Computed values

Cu2SnZnO4 (P2/m), at 16 GPa by hybrid DFT (HSE06) => calculated electronic band gap 2.08 eV